Simulation summary

HSE06 on r2SCAN+rVV10 geometries run on a (111) superlattice of rock-salt MgO and CaO, 3 and 1 cation planes in turn, stress-free (remark: not checked against measurements) finished: ΔE_mix vs. 0.75 MgO + 0.25 CaO, both rock salt = 152.0 meV per formula unit